Calculated properties

HfGa2Al3 [P-4m2] by r2SCAN → reflectance at a wavelength of 450 nm 55 %, reflectance at a wavelength of 550 nm 60 %, reflectance at a wavelength of 633 nm 62 %, reflectance at a wavelength of 650 nm 61 %